Calculated properties

Formula, Symmetry, Case, Method, Cell volume per atom [Å³ per atom]
Al8Sb5As3, "R3, no. 146", -, AM05, 24.3
CdTiTeO6, "P312, no. 149", -, DFT-PBEsol, 12.3
LiIrS2, "R-3m, no. 166", -, DFT-r2SCAN, 16.1
MgAg2Al2, C2/m, at 1.5 GPa, DFT-PBEsol, 16.9